HSE predicts that MgVO2 [Fd-3m, No. 227] has a calculated smallest valence-to-conduction band separation at the same k-point of 3.05 eV.
HSE predicts that La3NbO4S3 [Pna21, No. 33] has a calculated smallest valence-to-conduction band separation at the same k-point of 3.56 eV and a calculated band gap with SOC of 3.54 eV.
HSE gives LiGdPo2 [R-3m, No. 166] a calculated smallest valence-to-conduction band separation at the same k-point of 1.52 eV.
HSE predicts that C6H18I2N2 [P21/c] has a calculated smallest valence-to-conduction band separation at the same k-point of 5.52 eV, a calculated band gap with SOC of 5.27 eV and a calculated smallest same-k valence-to-conduction gap with SOC of 5.27 eV.
HSE predicts that C10H10N4 [P-1, No. 2] has a calculated smallest valence-to-conduction band separation at the same k-point of 3.47 eV and a calculated band gap with SOC of 3.40 eV.
r²SCAN predicts that LiCmP4O12 [C2/c] has a calculated smallest valence-to-conduction band separation at the same k-point of 5.79 eV.
HSE gives SrPb3F8 [I4/mmm, No. 139] a calculated smallest valence-to-conduction band separation at the same k-point of 6.22 eV, a calculated band gap with SOC of 5.56 eV and a calculated smallest same-k valence-to-conduction gap with SOC of 5.80 eV.
HSE gives Gd3Si2S8Br [C2/c, No. 15] a calculated smallest valence-to-conduction band separation at the same k-point of 3.47 eV.